Computed values

Calculations on SbTcZr in Pnma, #62 with r2SCAN meta-GGA yield an E_f of -0.50 eV/atom.